Relaxed structures from a DFT study of Y on Ta's site at the ⟨100⟩ edge dislocation in Ta (Im-3m)

They can include metastable forms and reference structures, such as a clean host or a free molecule. Learned potentials proposed many of the starting structures, and made any amorphous part.

The defect in the dipole's cell (Ta407Y), relaxed in PBEsol with the first 202 atoms held:
408
Lattice="28.0768 0 0 0.112 27.8346 2.3206 0 0 9.2825" pbc="T T T"
Ta 1.74 1.215 2.318
Ta 12.309 1.242 2.318
Ta 5.327 1.472 2.318
Ta 8.729 1.502 2.318
Ta 14.313 3.249 2.318
Ta 27.883 3.274 2.318
Ta 3.347 3.497 2.319
Ta 10.697 3.538 2.317
Ta 7.019 3.828 2.317
Ta 16.106 5.436 2.319
Ta 19.435 5.353 2.319
Ta 22.764 5.365 2.319
Ta 26.097 5.458 2.318
Ta 1.37 5.593 2.318
Ta 12.763 5.572 2.317
Ta 4.778 5.749 2.321
Ta 9.258 5.774 2.313
Ta 17.836 7.697 2.318
Ta 21.106 7.659 2.319
Ta 24.381 7.711 2.319
Ta 14.589 7.81 2.318
Ta 27.636 7.831 2.318
Ta 2.739 8.019 2.319
Ta 11.427 8.005 2.315
Ta 5.71 8.284 2.317
Ta 8.484 8.375 2.315
Ta 19.503 10.005 2.319
Ta 22.727 10.01 2.32
Ta 16.317 10.117 2.317
Ta 25.921 10.127 2.32
Ta 0.963 10.323 2.319
Ta 13.211 10.316 2.317
Ta 4.005 10.595 2.318
Ta 10.188 10.617 2.316
Ta 7.082 10.804 2.316
Ta 2.404 12.882 2.318
Ta 11.787 12.89 2.317
Ta 5.515 13.109 2.318
Ta 8.672 13.114 2.316
Ta 3.933 15.4 2.317
Ta 10.266 15.406 2.318
Ta 7.101 15.495 2.317
Ta 5.497 17.825 2.317
Ta 8.721 17.83 2.318
Ta 7.118 20.176 2.318
Ta 5.461 22.47 2.318
Ta 8.789 22.482 2.318
Ta 7.131 24.783 2.318
Ta 5.442 27.041 2.318
Ta 8.841 27.06 2.318
Ta 3.553 1.359 4.638
Ta 10.469 1.425 4.638
Ta 7.043 1.525 4.638
Ta 1.551 3.376 4.639
Ta 12.562 3.352 4.638
Ta 5.207 3.688 4.639
Ta 8.789 3.801 4.638
Ta 21.1 5.344 4.639
Ta 17.769 5.387 4.64
Ta 24.431 5.407 4.639
Ta 14.436 5.5 4.639
Ta 27.765 5.52 4.638
Ta 11.097 5.629 4.637
Ta 3.053 5.663 4.64
Ta 6.778 5.936 4.645
Ta 16.206 7.748 4.639
Ta 19.47 7.666 4.639
Ta 22.744 7.674 4.64
Ta 26.014 7.767 4.639
Ta 1.161 7.909 4.639
Ta 12.992 7.902 4.637
Ta 4.266 8.111 4.638
Ta 9.918 8.076 4.635
Ta 7.119 8.6 4.637
Ta 17.903 10.046 4.639
Ta 21.115 9.994 4.641
Ta 24.33 10.056 4.641
Ta 14.75 10.207 4.638
Ta 27.495 10.216 4.64
Ta 2.487 10.444 4.639
Ta 11.692 10.442 4.636
Ta 5.509 10.768 4.638
Ta 8.679 10.779 4.637
Ta 0.867 12.76 4.639
Ta 13.315 12.758 4.638
Ta 3.943 13.016 4.638
Ta 10.246 13.026 4.637
Ta 7.096 13.143 4.637
Ta 5.514 15.464 4.637
Ta 8.687 15.472 4.638
Ta 3.894 17.779 4.637
Ta 7.109 17.841 4.638
Ta 10.322 17.789 4.639
Ta 5.48 20.161 4.638
Ta 8.754 20.169 4.639
Ta 7.124 22.491 4.639
Ta 5.441 24.76 4.639
Ta 8.823 24.775 4.639
Ta 3.726 26.98 4.638
Ta 10.546 27.007 4.639
Ta 7.143 27.07 4.639
Ta 1.74 1.215 6.959
Ta 12.309 1.242 6.959
Ta 5.327 1.472 6.959
Ta 8.729 1.501 6.959
Ta 14.313 3.249 6.96
Ta 27.883 3.274 6.959
Ta 3.347 3.497 6.96
Ta 10.697 3.538 6.958
Ta 7.019 3.828 6.959
Ta 16.106 5.436 6.96
Ta 19.435 5.353 6.96
Ta 22.764 5.365 6.96
Ta 26.097 5.458 6.959
Ta 1.37 5.593 6.959
Ta 12.763 5.572 6.958
Ta 4.778 5.749 6.962
Ta 9.258 5.774 6.954
Ta 17.836 7.697 6.96
Ta 21.106 7.659 6.961
Ta 24.381 7.711 6.96
Ta 14.589 7.81 6.959
Ta 27.636 7.831 6.959
Ta 2.739 8.019 6.96
Ta 11.427 8.005 6.956
Ta 5.71 8.284 6.958
Ta 8.484 8.375 6.956
Ta 19.503 10.005 6.96
Ta 22.727 10.01 6.962
Ta 16.317 10.117 6.959
Ta 25.921 10.127 6.961
Ta 0.963 10.323 6.96
Ta 13.211 10.316 6.958
Ta 4.005 10.595 6.959
Ta 10.188 10.617 6.957
Ta 7.082 10.804 6.958
Ta 2.404 12.882 6.959
Ta 11.787 12.89 6.958
Ta 5.515 13.109 6.959
Ta 8.672 13.114 6.957
Ta 3.933 15.4 6.958
Ta 10.266 15.406 6.959
Ta 7.101 15.495 6.958
Ta 5.497 17.825 6.958
Ta 8.721 17.83 6.959
Ta 7.118 20.176 6.959
Ta 5.461 22.47 6.96
Ta 8.789 22.482 6.959
Ta 7.131 24.783 6.959
Ta 5.442 27.041 6.959
Ta 8.841 27.06 6.96
Ta 3.553 1.359 9.279
Ta 10.469 1.425 9.279
Ta 7.043 1.525 9.279
Ta 1.551 3.376 9.28
Ta 12.562 3.352 9.279
Ta 5.206 3.688 9.28
Ta 8.789 3.801 9.279
Ta 21.1 5.343 9.28
Ta 17.769 5.387 9.281
Ta 24.431 5.407 9.279
Ta 14.436 5.5 9.28
Ta 27.765 5.52 9.279
Ta 11.097 5.629 9.277
Ta 3.053 5.663 9.281
Ta 6.778 5.936 9.285
Ta 16.206 7.748 9.28
Ta 19.47 7.666 9.28
Ta 22.744 7.674 9.281
Ta 26.014 7.767 9.28
Ta 1.161 7.909 9.28
Ta 12.992 7.902 9.277
Ta 4.266 8.111 9.279
Ta 9.918 8.076 9.276
Ta 7.119 8.6 9.277
Ta 17.903 10.046 9.279
Ta 21.115 9.994 9.281
Ta 24.33 10.056 9.282
Ta 14.75 10.207 9.279
Ta 27.495 10.216 9.28
Ta 2.487 10.444 9.28
Ta 11.692 10.442 9.277
Ta 5.509 10.768 9.279
Ta 8.679 10.779 9.277
Ta 0.867 12.76 9.28
Ta 13.315 12.758 9.279
Ta 3.943 13.016 9.279
Ta 10.246 13.026 9.278
Ta 7.096 13.143 9.278
Ta 5.514 15.464 9.278
Ta 8.687 15.472 9.279
Ta 3.894 17.779 9.278
Ta 7.109 17.841 9.278
Ta 10.322 17.789 9.28
Ta 5.48 20.161 9.279
Ta 8.754 20.169 9.28
Ta 7.125 22.491 9.279
Ta 5.441 24.76 9.28
Ta 8.823 24.775 9.28
Ta 3.726 26.98 9.279
Ta 10.546 27.007 9.279
Ta 7.143 27.07 9.279
Ta 19.386 0.786 2.318
Ta 22.784 0.801 2.319
Ta 15.943 0.924 2.319
Ta 26.241 0.955 2.319
Ta 17.714 3.105 2.318
Ta 21.095 3.059 2.319
Ta 24.469 3.124 2.318
Ta 21.123 12.333 2.323
Ta 17.956 12.423 2.32
Ta 24.294 12.431 2.321
Ta 14.85 12.634 2.319
Ta 27.406 12.639 2.32
Ta 19.551 14.708 2.323
Ta 22.712 14.714 2.324
Ta 16.435 14.937 2.321
Ta 25.825 14.948 2.323
Ta 0.824 15.192 2.318
Ta 13.369 15.195 2.318
Ta 21.142 17.014 2.329
Ta 18.033 17.205 2.324
Ta 24.226 17.228 2.328
Ta 15.006 17.51 2.32
Ta 27.266 17.508 2.32
Ta 2.306 17.706 2.318
Ta 11.903 17.716 2.318
Ta 19.726 19.456 2.308
Ta 22.529 19.531 2.347
Ta 16.783 19.812 2.325
Ta 25.497 19.809 2.321
Ta 0.597 20.001 2.319
Ta 13.628 20.018 2.316
Ta 3.846 20.123 2.317
Ta 10.387 20.138 2.317
Ta 23.493 22.111 2.332
Ta 26.862 22.237 2.324
Ta 15.458 22.254 2.314
Ta 2.131 22.376 2.32
Ta 12.117 22.397 2.316
Ta 21.194 24.056 2.336
Ta 17.484 24.323 2.326
Ta 24.905 24.353 2.315
Ta 0.346 24.56 2.319
Ta 13.913 24.582 2.314
Ta 3.758 24.713 2.319
Ta 10.509 24.733 2.317
Ta 19.483 26.355 2.322
Ta 22.901 26.37 2.312
Ta 15.892 26.613 2.323
Ta 26.498 26.631 2.319
Ta 1.986 26.882 2.317
Ta 12.273 26.919 2.315
Ta 18.901 22.082 2.453
Ta 17.676 0.843 4.637
Ta 21.084 0.775 4.639
Ta 24.498 0.861 4.641
Ta 14.15 1.067 4.639
Ta 28.021 1.083 4.64
Ta 19.402 3.067 4.639
Ta 22.784 3.078 4.641
Ta 16.021 3.169 4.638
Ta 26.165 3.19 4.638
Ta 19.536 12.362 4.64
Ta 22.712 12.368 4.641
Ta 16.393 12.515 4.639
Ta 25.859 12.524 4.64
Ta 21.129 14.69 4.641
Ta 17.978 14.803 4.641
Ta 24.281 14.817 4.64
Ta 14.905 15.067 4.639
Ta 27.362 15.069 4.639
Ta 2.37 15.308 4.638
Ta 11.826 15.313 4.639
Ta 19.546 17.055 4.642
Ta 22.707 17.073 4.64
Ta 16.523 17.376 4.642
Ta 25.745 17.381 4.639
Ta 0.736 17.614 4.639
Ta 13.466 17.621 4.64
Ta 21.074 19.263 4.642
Ta 18.278 19.73 4.643
Ta 23.969 19.721 4.64
Ta 15.211 19.916 4.642
Ta 27.07 19.92 4.639
Ta 2.215 20.068 4.639
Ta 12.012 20.085 4.639
Ta 21.508 21.928 4.631
Ta 17.078 22.196 4.642
Ta 25.18 22.174 4.638
Ta 0.465 22.314 4.64
Ta 13.776 22.33 4.639
Ta 3.796 22.427 4.64
Ta 10.453 22.448 4.638
Ta 19.428 24.074 4.64
Ta 23.04 24.173 4.64
Ta 15.632 24.495 4.64
Ta 26.683 24.465 4.639
Ta 2.063 24.647 4.639
Ta 12.198 24.669 4.639
Ta 21.189 26.335 4.639
Ta 17.733 26.432 4.639
Ta 24.68 26.489 4.639
Ta 0.215 26.759 4.639
Ta 14.05 26.781 4.638
Ta 18.9 22.082 6.837
Ta 22.529 19.529 6.935
Ta 23.49 22.111 6.942
Ta 21.194 24.055 6.943
Ta 19.389 0.79 6.96
Ta 22.781 0.803 6.96
Ta 15.937 0.929 6.96
Ta 26.243 0.957 6.96
Ta 17.716 3.105 6.96
Ta 21.092 3.056 6.96
Ta 24.471 3.123 6.959
Ta 21.124 12.333 6.96
Ta 17.956 12.423 6.959
Ta 24.295 12.431 6.961
Ta 14.85 12.634 6.958
Ta 27.406 12.639 6.959
Ta 19.552 14.708 6.96
Ta 22.712 14.714 6.956
Ta 16.435 14.937 6.959
Ta 25.825 14.948 6.957
Ta 0.824 15.192 6.959
Ta 13.369 15.195 6.96
Ta 21.143 17.014 6.954
Ta 18.033 17.205 6.959
Ta 24.226 17.227 6.951
Ta 15.006 17.509 6.961
Ta 27.266 17.509 6.958
Ta 2.306 17.706 6.958
Ta 11.904 17.715 6.961
Ta 19.726 19.455 6.979
Ta 16.783 19.812 6.961
Ta 25.496 19.809 6.957
Ta 0.596 20.001 6.96
Ta 13.628 20.017 6.963
Ta 3.846 20.123 6.959
Ta 10.387 20.138 6.961
Ta 26.861 22.237 6.955
Ta 15.458 22.254 6.967
Ta 2.131 22.376 6.96
Ta 12.117 22.397 6.961
Ta 17.484 24.323 6.953
Ta 24.904 24.352 6.962
Ta 0.346 24.56 6.96
Ta 13.912 24.582 6.964
Ta 3.758 24.713 6.96
Ta 10.509 24.733 6.96
Ta 19.484 26.355 6.956
Ta 22.901 26.37 6.966
Ta 15.891 26.613 6.956
Ta 26.497 26.631 6.959
Ta 1.986 26.881 6.959
Ta 12.273 26.919 6.961
Ta 17.676 0.844 9.283
Ta 21.084 0.775 9.281
Ta 24.497 0.861 9.28
Ta 14.151 1.067 9.28
Ta 28.021 1.083 9.28
Ta 19.402 3.067 9.28
Ta 22.784 3.078 9.278
Ta 16.02 3.169 9.282
Ta 26.166 3.19 9.28
Ta 19.536 12.354 9.281
Ta 22.713 12.36 9.283
Ta 16.392 12.514 9.28
Ta 25.863 12.52 9.281
Ta 21.131 14.659 9.282
Ta 17.972 14.791 9.282
Ta 24.293 14.797 9.281
Ta 14.906 15.073 9.281
Ta 27.36 15.077 9.281
Ta 2.368 15.307 9.279
Ta 11.827 15.313 9.28
Ta 19.541 17.005 9.282
Ta 22.739 17.006 9.282
Ta 16.522 17.378 9.283
Ta 25.744 17.388 9.28
Ta 0.734 17.617 9.28
Ta 13.469 17.624 9.281
Ta 21.153 19.065 9.283
Ta 18.296 19.696 9.284
Ta 23.979 19.707 9.281
Ta 15.234 19.933 9.283
Ta 27.071 19.921 9.28
Ta 2.214 20.066 9.28
Ta 12.018 20.085 9.28
Y 21.153 21.799 9.282
Ta 17.168 22.18 9.283
Ta 25.199 22.166 9.279
Ta 0.469 22.313 9.281
Ta 13.79 22.334 9.28
Ta 3.794 22.426 9.281
Ta 10.455 22.448 9.279
Ta 19.297 24.157 9.281
Ta 23.058 24.177 9.28
Ta 15.687 24.467 9.28
Ta 26.686 24.464 9.28
Ta 2.065 24.645 9.28
Ta 12.202 24.669 9.28
Ta 21.182 26.304 9.28
Ta 17.71 26.465 9.28
Ta 24.687 26.487 9.281
Ta 0.216 26.756 9.279
Ta 14.065 26.772 9.28

The defect in the dipole's cell (Ta407Y), relaxed in PBEsol with the first 202 atoms held:
408
Lattice="28.0768 0 0 0.112 27.8346 2.3206 0 0 9.2825" pbc="T T T"
Ta 1.74 1.215 2.318
Ta 5.327 1.472 2.318
Ta 8.729 1.502 2.318
Ta 27.883 3.274 2.318
Ta 3.347 3.497 2.319
Ta 10.697 3.538 2.317
Ta 7.019 3.828 2.317
Ta 16.106 5.436 2.319
Ta 19.435 5.353 2.319
Ta 22.764 5.365 2.319
Ta 26.097 5.458 2.318
Ta 1.37 5.593 2.318
Ta 12.763 5.572 2.317
Ta 4.778 5.749 2.321
Ta 9.258 5.774 2.313
Ta 17.836 7.697 2.318
Ta 21.106 7.659 2.319
Ta 24.381 7.711 2.319
Ta 14.589 7.81 2.318
Ta 27.636 7.831 2.318
Ta 2.739 8.019 2.319
Ta 11.427 8.005 2.315
Ta 5.71 8.284 2.317
Ta 8.484 8.375 2.315
Ta 19.503 10.005 2.319
Ta 22.727 10.01 2.32
Ta 16.317 10.117 2.317
Ta 25.921 10.127 2.32
Ta 0.963 10.323 2.319
Ta 13.211 10.316 2.317
Ta 4.005 10.595 2.318
Ta 10.188 10.617 2.316
Ta 7.082 10.804 2.316
Ta 27.404 12.641 2.318
Ta 2.404 12.882 2.318
Ta 11.787 12.89 2.317
Ta 5.515 13.109 2.318
Ta 8.672 13.114 2.316
Ta 0.821 15.194 2.319
Ta 3.933 15.4 2.317
Ta 7.101 15.495 2.317
Ta 2.303 17.708 2.317
Ta 5.497 17.825 2.317
Ta 8.721 17.83 2.318
Ta 3.844 20.124 2.318
Ta 7.118 20.176 2.318
Ta 5.461 22.47 2.318
Ta 3.756 24.713 2.319
Ta 7.131 24.783 2.318
Ta 1.984 26.882 2.318
Ta 5.442 27.041 2.318
Ta 8.841 27.06 2.318
Ta 3.553 1.359 4.638
Ta 10.469 1.425 4.638
Ta 7.043 1.525 4.638
Ta 26.164 3.188 4.639
Ta 1.551 3.376 4.639
Ta 12.562 3.352 4.638
Ta 5.207 3.688 4.639
Ta 8.789 3.801 4.638
Ta 21.1 5.344 4.639
Ta 17.769 5.387 4.64
Ta 24.431 5.407 4.639
Ta 14.436 5.5 4.639
Ta 27.765 5.52 4.638
Ta 11.097 5.629 4.637
Ta 3.053 5.663 4.64
Ta 6.778 5.936 4.645
Ta 16.206 7.748 4.639
Ta 19.47 7.666 4.639
Ta 22.744 7.674 4.64
Ta 26.014 7.767 4.639
Ta 1.161 7.909 4.639
Ta 12.992 7.902 4.637
Ta 4.266 8.111 4.638
Ta 9.918 8.076 4.635
Ta 7.119 8.6 4.637
Ta 17.903 10.046 4.639
Ta 21.115 9.994 4.641
Ta 24.33 10.056 4.641
Ta 14.75 10.207 4.638
Ta 27.495 10.216 4.64
Ta 2.487 10.444 4.639
Ta 11.692 10.442 4.636
Ta 5.509 10.768 4.638
Ta 8.679 10.779 4.637
Ta 0.867 12.76 4.639
Ta 3.943 13.016 4.638
Ta 10.246 13.026 4.637
Ta 7.096 13.143 4.637
Ta 2.367 15.309 4.639
Ta 5.514 15.464 4.637
Ta 8.687 15.472 4.638
Ta 3.894 17.779 4.637
Ta 7.109 17.841 4.638
Ta 5.48 20.161 4.638
Ta 3.793 22.427 4.64
Ta 7.124 22.491 4.639
Ta 5.441 24.76 4.639
Ta 3.726 26.98 4.638
Ta 7.143 27.07 4.639
Ta 1.74 1.215 6.959
Ta 5.327 1.472 6.959
Ta 8.729 1.501 6.959
Ta 27.883 3.274 6.959
Ta 3.347 3.497 6.96
Ta 10.697 3.538 6.958
Ta 7.019 3.828 6.959
Ta 16.106 5.436 6.96
Ta 19.435 5.353 6.96
Ta 22.764 5.365 6.96
Ta 26.097 5.458 6.959
Ta 1.37 5.593 6.959
Ta 12.763 5.572 6.958
Ta 4.778 5.749 6.962
Ta 9.258 5.774 6.954
Ta 17.836 7.697 6.96
Ta 21.106 7.659 6.961
Ta 24.381 7.711 6.96
Ta 14.589 7.81 6.959
Ta 27.636 7.831 6.959
Ta 2.739 8.019 6.96
Ta 11.427 8.005 6.956
Ta 5.71 8.284 6.958
Ta 8.484 8.375 6.956
Ta 19.503 10.005 6.96
Ta 22.727 10.01 6.962
Ta 16.317 10.117 6.959
Ta 25.921 10.127 6.961
Ta 0.963 10.323 6.96
Ta 13.211 10.316 6.958
Ta 4.005 10.595 6.959
Ta 10.188 10.617 6.957
Ta 7.082 10.804 6.958
Ta 27.404 12.641 6.96
Ta 2.404 12.882 6.959
Ta 11.787 12.89 6.958
Ta 5.515 13.109 6.959
Ta 8.672 13.114 6.957
Ta 0.821 15.194 6.96
Ta 3.933 15.4 6.958
Ta 7.101 15.495 6.958
Ta 2.303 17.708 6.959
Ta 5.497 17.825 6.958
Ta 8.721 17.83 6.959
Ta 3.844 20.124 6.959
Ta 7.118 20.176 6.959
Ta 5.461 22.47 6.96
Ta 3.756 24.713 6.96
Ta 7.131 24.783 6.959
Ta 1.984 26.882 6.959
Ta 5.442 27.041 6.959
Ta 8.841 27.06 6.96
Ta 3.553 1.359 9.279
Ta 10.469 1.425 9.279
Ta 7.043 1.525 9.279
Ta 26.164 3.188 9.28
Ta 1.551 3.376 9.28
Ta 12.562 3.352 9.279
Ta 5.206 3.688 9.28
Ta 8.789 3.801 9.279
Ta 21.1 5.343 9.28
Ta 17.769 5.387 9.281
Ta 24.431 5.407 9.279
Ta 14.436 5.5 9.28
Ta 27.765 5.52 9.279
Ta 11.097 5.629 9.277
Ta 3.053 5.663 9.281
Ta 6.778 5.936 9.285
Ta 16.206 7.748 9.28
Ta 19.47 7.666 9.28
Ta 22.744 7.674 9.281
Ta 26.014 7.767 9.28
Ta 1.161 7.909 9.28
Ta 12.992 7.902 9.277
Ta 4.266 8.111 9.279
Ta 9.918 8.076 9.276
Ta 7.119 8.6 9.277
Ta 17.903 10.046 9.279
Ta 21.115 9.994 9.281
Ta 24.33 10.056 9.282
Ta 14.75 10.207 9.279
Ta 27.495 10.216 9.28
Ta 2.487 10.444 9.28
Ta 11.692 10.442 9.277
Ta 5.509 10.768 9.279
Ta 8.679 10.779 9.277
Ta 0.867 12.76 9.28
Ta 3.943 13.016 9.279
Ta 10.246 13.026 9.278
Ta 7.096 13.143 9.278
Ta 2.367 15.309 9.279
Ta 5.514 15.464 9.278
Ta 8.687 15.472 9.279
Ta 3.894 17.779 9.278
Ta 7.109 17.841 9.278
Ta 5.48 20.161 9.279
Ta 3.793 22.427 9.28
Ta 7.125 22.491 9.279
Ta 5.441 24.76 9.28
Ta 3.726 26.98 9.279
Ta 7.143 27.07 9.279
Ta 19.378 0.788 2.318
Ta 22.784 0.816 2.32
Ta 15.948 0.917 2.316
Ta 26.253 0.966 2.318
Ta 12.312 1.239 2.317
Ta 17.71 3.103 2.316
Ta 21.09 3.06 2.32
Ta 24.469 3.127 2.319
Ta 14.308 3.25 2.318
Ta 21.129 12.334 2.32
Ta 17.958 12.405 2.318
Ta 24.295 12.438 2.319
Ta 14.839 12.618 2.318
Ta 19.551 14.67 2.32
Ta 22.717 14.726 2.319
Ta 16.406 14.881 2.319
Ta 25.815 14.961 2.318
Ta 13.365 15.2 2.319
Ta 10.261 15.404 2.318
Ta 21.146 16.965 2.319
Ta 17.955 17.061 2.319
Ta 24.202 17.264 2.318
Ta 14.985 17.508 2.319
Ta 27.256 17.51 2.318
Ta 11.895 17.719 2.318
Ta 19.549 19.079 2.321
Ta 22.431 19.556 2.316
Ta 16.748 19.809 2.32
Ta 25.471 19.825 2.318
Ta 0.593 19.998 2.319
Ta 13.62 20.019 2.32
Ta 10.384 20.14 2.318
Y 19.56 21.808 2.32
Ta 23.408 22.089 2.319
Ta 26.858 22.235 2.319
Ta 15.429 22.258 2.321
Ta 2.132 22.374 2.319
Ta 12.11 22.4 2.318
Ta 8.789 22.484 2.317
Ta 17.59 24.234 2.319
Ta 21.348 24.152 2.318
Ta 24.876 24.327 2.318
Ta 0.347 24.558 2.319
Ta 13.905 24.59 2.318
Ta 10.507 24.734 2.318
Ta 19.496 26.321 2.319
Ta 22.936 26.408 2.319
Ta 15.94 26.567 2.319
Ta 26.498 26.627 2.319
Ta 12.271 26.919 2.318
Ta 17.676 0.84 4.639
Ta 21.079 0.777 4.639
Ta 24.504 0.875 4.64
Ta 14.163 1.055 4.64
Ta 28.032 1.09 4.639
Ta 19.397 3.071 4.639
Ta 22.782 3.084 4.639
Ta 16.019 3.167 4.639
Ta 19.54 12.352 4.644
Ta 22.716 12.371 4.642
Ta 16.393 12.508 4.64
Ta 25.857 12.529 4.639
Ta 13.309 12.753 4.641
Ta 21.134 14.684 4.646
Ta 24.278 14.83 4.64
Ta 14.895 15.063 4.648
Ta 27.356 15.074 4.637
Ta 11.819 15.313 4.639
Ta 22.696 17.097 4.644
Ta 25.729 17.388 4.631
Ta 0.729 17.615 4.636
Ta 13.456 17.623 4.642
Ta 10.314 17.791 4.639
Ta 21.058 19.314 4.608
Ta 23.953 19.711 4.623
Ta 15.214 19.919 4.644
Ta 27.068 19.916 4.63
Ta 2.214 20.064 4.637
Ta 12.01 20.09 4.639
Ta 8.751 20.171 4.638
Ta 17.13 22.222 4.62
Ta 25.197 22.162 4.629
Ta 0.468 22.309 4.636
Ta 13.788 22.333 4.645
Ta 10.453 22.452 4.639
Ta 19.452 24.088 4.647
Ta 23.089 24.193 4.638
Ta 15.673 24.477 4.63
Ta 26.689 24.462 4.632
Ta 2.064 24.646 4.638
Ta 12.205 24.67 4.639
Ta 8.822 24.776 4.639
Ta 17.751 26.414 4.624
Ta 24.708 26.507 4.64
Ta 0.217 26.76 4.635
Ta 14.071 26.774 4.636
Ta 10.547 27.006 4.639
Ta 17.978 14.779 4.65
Ta 19.546 17.036 4.656
Ta 16.505 17.354 4.66
Ta 18.234 19.68 4.692
Ta 21.191 26.342 4.657
Ta 21.559 21.948 5.033
Ta 19.378 0.787 6.96
Ta 22.784 0.816 6.959
Ta 15.949 0.917 6.963
Ta 26.253 0.967 6.961
Ta 12.311 1.239 6.96
Ta 17.711 3.103 6.962
Ta 21.09 3.059 6.959
Ta 24.469 3.128 6.959
Ta 14.308 3.249 6.96
Ta 21.129 12.345 6.961
Ta 17.961 12.424 6.96
Ta 24.295 12.435 6.961
Ta 14.848 12.63 6.959
Ta 19.561 14.723 6.961
Ta 22.716 14.734 6.96
Ta 16.433 14.929 6.96
Ta 25.82 14.949 6.96
Ta 13.358 15.187 6.96
Ta 10.259 15.405 6.959
Ta 21.145 17.047 6.96
Ta 18.039 17.212 6.961
Ta 24.221 17.236 6.959
Ta 14.986 17.496 6.961
Ta 27.259 17.506 6.96
Ta 11.892 17.714 6.96
Ta 19.775 19.495 6.959
Ta 22.553 19.561 6.959
Ta 16.758 19.817 6.963
Ta 25.513 19.8 6.96
Ta 0.595 19.996 6.959
Ta 13.622 20.022 6.961
Ta 10.385 20.143 6.959
Ta 18.92 22.081 6.969
Ta 23.603 22.085 6.96
Ta 26.879 22.236 6.96
Ta 15.466 22.268 6.961
Ta 2.13 22.374 6.96
Ta 12.121 22.402 6.959
Ta 8.788 22.485 6.958
Ta 21.222 24.079 6.962
Ta 17.509 24.31 6.96
Ta 24.957 24.385 6.959
Ta 0.352 24.562 6.96
Ta 13.922 24.586 6.959
Ta 10.513 24.736 6.959
Ta 19.461 26.367 6.96
Ta 22.944 26.397 6.959
Ta 15.919 26.597 6.96
Ta 26.516 26.643 6.96
Ta 12.278 26.919 6.958
Ta 21.572 21.947 8.898
Ta 18.236 19.682 9.232
Ta 17.674 0.837 9.28
Ta 21.075 0.781 9.281
Ta 24.505 0.87 9.281
Ta 14.168 1.049 9.281
Ta 28.023 1.084 9.28
Ta 19.402 3.064 9.281
Ta 22.778 3.077 9.28
Ta 16.014 3.167 9.28
Ta 19.541 12.353 9.277
Ta 22.716 12.371 9.281
Ta 16.392 12.508 9.278
Ta 25.857 12.529 9.281
Ta 13.309 12.753 9.277
Ta 21.134 14.685 9.275
Ta 17.977 14.779 9.271
Ta 24.278 14.831 9.279
Ta 14.895 15.062 9.271
Ta 27.356 15.074 9.282
Ta 11.819 15.312 9.28
Ta 19.546 17.036 9.265
Ta 22.694 17.097 9.274
Ta 16.505 17.355 9.262
Ta 25.729 17.389 9.287
Ta 0.729 17.615 9.282
Ta 13.455 17.622 9.278
Ta 10.314 17.79 9.279
Ta 21.055 19.314 9.31
Ta 23.953 19.712 9.295
Ta 15.212 19.919 9.279
Ta 27.067 19.917 9.29
Ta 2.214 20.065 9.281
Ta 12.009 20.09 9.28
Ta 8.751 20.171 9.279
Ta 17.126 22.223 9.308
Ta 25.195 22.162 9.292
Ta 0.468 22.31 9.285
Ta 13.787 22.333 9.274
Ta 10.453 22.452 9.277
Ta 19.451 24.087 9.275
Ta 23.092 24.195 9.282
Ta 15.672 24.478 9.289
Ta 26.69 24.462 9.287
Ta 2.064 24.646 9.282
Ta 12.205 24.671 9.28
Ta 8.822 24.776 9.278
Ta 21.191 26.342 9.262
Ta 17.751 26.414 9.296
Ta 24.709 26.509 9.28
Ta 0.217 26.759 9.284
Ta 14.071 26.774 9.283
Ta 10.547 27.006 9.278
